Computed values

| crystal | case | functional | remark | result |
|---|---|---|---|---|
| gaseous BH2(SMe) | name: (methanethiolato)borane | ωB97X-D3(BJ) | - | charge on the B atom from Hirshfeld population analysis (HPA) 0.07 e; Hirshfeld charge q per single-atom H ligand on the central B -0.05 e; Hirshfeld charge on the methanethiolato ligand 0.03 e |
| gaseous B(NH2)3 | name: triaminoborane | ωB97X-D3(BJ) | - | charge on the B atom from Hirshfeld population analysis (HPA) 0.19 e; stockholder (Hirshfeld) charge on each amido group -0.07 e |
| gaseous BMeF | name: fluoro(methyl)boron | ωB97X-D3(BJ) | - | charge on the B atom from Hirshfeld population analysis (HPA) 0.17 e; Hirshfeld partial charge on the methyl (Me) ligand -0.03 e; charge on the F atom from Hirshfeld population analysis (HPA) -0.14 e; integrated spin density on the B atom (Hirshfeld partitioning) 0.77; Hirshfeld spin population of the methyl group 0.14; integrated spin density on the F atom (Hirshfeld partitioning) 0.09 |
| gaseous BH(NMe2)⁺ | singlet, cation of: (dimethylamido)hydridoboron | ωB97X-D3(BJ) | - | charge on the B atom from Hirshfeld population analysis (HPA) 0.50 e; Hirshfeld charge on the terminal H atom bonded to the central B 0.07 e; partial charge of the N(CH₃)₂ ligand by Hirshfeld partitioning 0.43 e |
| gaseous BH2(NEt2)⁺ | doublet, cation of: (diethylamino)borane | ωB97X-D3(BJ) | - | charge on the B atom from Hirshfeld population analysis (HPA) 0.29 e; Hirshfeld charge q per single-atom H ligand on the central B -0.01 e; stockholder (Hirshfeld) charge of the diethylamido ligand 0.73 e; integrated spin density on the B atom (Hirshfeld partitioning) 0.08; Hirshfeld atomic spin population of each lone hydrogen atom on the central boron 0.02; Hirshfeld ρ_spin(NEt2) 0.88 |
| gaseous BH3(CO) | name: carbonyltrihydridoboron | ωB97X-D3(BJ) | - | charge on the B atom from Hirshfeld population analysis (HPA) -0.08 e; per-atom H Hirshfeld charge -0.04 e; carbonyl ligand Hirshfeld charge q(CO) 0.20 e |
| gaseous BMe2(NMe2)⁺ | doublet, cation of: (dimethylamino)dimethylborane | ωB97X-D3(BJ) | - | charge on the B atom from Hirshfeld population analysis (HPA) 0.27 e; q_Hirshfeld per Me ligand 0.05 e; partial charge of the N(CH₃)₂ ligand by Hirshfeld partitioning 0.62 e; integrated spin density on the B atom (Hirshfeld partitioning) 0.04; Hirshfeld spin population per CH3 ligand 0.04; Hirshfeld spin density on the NMe2 ligand 0.88 |
| gaseous BH(OH2)⁻ | doublet, in loosely held pieces, anion of: aquahydridoboron | ωB97X-D3(BJ) | more diffuse functions might bind the anion more | charge on the B atom from Hirshfeld population analysis (HPA) -0.34 e; integrated spin density on the B atom (Hirshfeld partitioning) 0.75 |
| gaseous BCl2(SMe) | name: dichloro(methanethiolato)borane | ωB97X-D3(BJ) | - | charge on the B atom from Hirshfeld population analysis (HPA) 0.11 e; per-atom Cl Hirshfeld charge -0.07 e; Hirshfeld charge on the methanethiolato ligand 0.02 e |
| gaseous B(OH2) | name: aquaboron | ωB97X-D3(BJ) | the neutral has a lower form | charge on the B atom from Hirshfeld population analysis (HPA) -0.28 e; Hirshfeld charge on the aqua ligand 0.29 e; integrated spin density on the B atom (Hirshfeld partitioning) 0.91; Hirshfeld spin population on the aqua ligand 0.09 |
| gaseous BH(CO) | name: carbonylhydridoboron | ωB97X-D3(BJ) | - | charge on the B atom from Hirshfeld population analysis (HPA) 0.11 e; charge on the H atom from Hirshfeld population analysis (HPA) -0.01 e; carbonyl ligand Hirshfeld charge q(CO) -0.10 e; integrated spin density on the B atom (Hirshfeld partitioning) 0.97; integrated spin density on the H atom (Hirshfeld partitioning) 0.04; spin population (Hirshfeld) of coordinated CO 0.98 |
| gaseous BBr3(PMe3)⁺ | doublet, cation of: tribromo(trimethylphosphine)boron | ωB97X-D3(BJ) | - | charge on the B atom from Hirshfeld population analysis (HPA) -0.02 e; lowest Hirshfeld partial charge on any Br atom -0.01 e; Hirshfeld charge of the most positive bromine atom 0.18 e; Hirshfeld charge on the trimethylphosphine ligand 0.68 e; integrated spin density on the B atom (Hirshfeld partitioning) 0.02; least positive Hirshfeld spin population of any bromine atom 0.00 |
| gaseous BH(NEtMe) | name: (ethylmethylamido)hydridoboron | ωB97X-D3(BJ) | - | charge on the B atom from Hirshfeld population analysis (HPA) 0.02 e; Hirshfeld charge on the terminal H atom bonded to the central B -0.06 e; NMeEt ligand charge (Hirshfeld) 0.04 e; integrated spin density on the B atom (Hirshfeld partitioning) 0.80; spin population (Hirshfeld) of the terminal hydrogen attached to the central boron 0.07; integrated Hirshfeld spin density on the ethylmethylamido ligand 0.13 |
| gaseous BCl3(NHMe2) | name: trichloro(dimethylamine)boron | ωB97X-D3(BJ) | - | charge on the B atom from Hirshfeld population analysis (HPA) 0.08 e; per-atom Cl Hirshfeld charge -0.16 e; Hirshfeld charge on the dimethylamine ligand 0.40 e |
| gaseous BHFCl | name: chlorofluoroborane | ωB97X-D3(BJ) | - | charge on the B atom from Hirshfeld population analysis (HPA) 0.25 e; charge on the H atom from Hirshfeld population analysis (HPA) -0.04 e; charge on the F atom from Hirshfeld population analysis (HPA) -0.14 e; charge on the Cl atom from Hirshfeld population analysis (HPA) -0.07 e |
| gaseous BF2Cl | name: chlorodifluoroborane | ωB97X-D3(BJ) | - | charge on the B atom from Hirshfeld population analysis (HPA) 0.34 e; per-atom F Hirshfeld charge -0.14 e; charge on the Cl atom from Hirshfeld population analysis (HPA) -0.06 e |
| gaseous BCl3⁺ | doublet, cation of: boron trichloride | ωB97X-D3(BJ) | - | charge on the B atom from Hirshfeld population analysis (HPA) 0.24 e; lowest Hirshfeld partial charge on any Cl atom 0.15 e; Hirshfeld charge of the most positive chlorine atom 0.31 e; integrated spin density on the B atom (Hirshfeld partitioning) 0.02; least positive Hirshfeld spin population of any chlorine atom 0.00; most positive spin population of an individual chlorine atom from Hirshfeld analysis 0.49 |
| gaseous BH2Ph⁺ | doublet, cation of: phenylborane | ωB97X-D3(BJ) | - | charge on the B atom from Hirshfeld population analysis (HPA) 0.26 e; Hirshfeld charge q per single-atom H ligand on the central B 0.00 e; Hirshfeld charge on the phenyl ligand 0.75 e; integrated spin density on the B atom (Hirshfeld partitioning) 0.04; Hirshfeld atomic spin population of each lone hydrogen atom on the central boron 0.03; Hirshfeld spin population on the phenyl ligand 0.90 |
| gaseous BCl2(NEt2)⁻ | doublet, anion of: dichloro(diethylamino)borane | ωB97X-D3(BJ) | the ion is at best metastable | charge on the B atom from Hirshfeld population analysis (HPA) -0.10 e; lowest Hirshfeld partial charge on any Cl atom -0.29 e; Hirshfeld charge of the most positive chlorine atom -0.27 e; stockholder (Hirshfeld) charge of the diethylamido ligand -0.34 e; integrated spin density on the B atom (Hirshfeld partitioning) 0.60; least positive Hirshfeld spin population of any chlorine atom 0.10 |
| gaseous BCl2I⁺ | doublet, cation of: dichloroiodoborane | ωB97X-D3(BJ) | - | charge on the B atom from Hirshfeld population analysis (HPA) 0.18 e; per-atom Cl Hirshfeld charge 0.10 e; charge on the I atom from Hirshfeld population analysis (HPA) 0.62 e; integrated spin density on the B atom (Hirshfeld partitioning) 0.01; integrated spin density on each Cl atom (Hirshfeld partitioning) 0.03; integrated spin density on the I atom (Hirshfeld partitioning) 0.93 |
| gaseous BMe2(OAc)⁻ | doublet, anion of: (acetato)dimethylborane | ωB97X-D3(BJ) | the ion is at best metastable | charge on the B atom from Hirshfeld population analysis (HPA) 0.11 e; q_Hirshfeld per Me ligand -0.21 e; Hirshfeld charge on the acetato ligand -0.69 e; integrated spin density on the B atom (Hirshfeld partitioning) 0.02; Hirshfeld spin population per CH3 ligand 0.02; Hirshfeld spin population on the acetato ligand 0.95 |